Computed values

| compound | space group | theory | remark | enthalpy of mixing ΔH_mix from the R3m end members ScInSe2 and AlInSe2 [meV per atom] |
|---|---|---|---|---|
| Sc2AlIn3Se6 | Cm | BEEF-vdW | doubtful: the cells may differ in a second way, such as a distortion that only some of them made, so their differences needn't come from the stated change | 17.06 |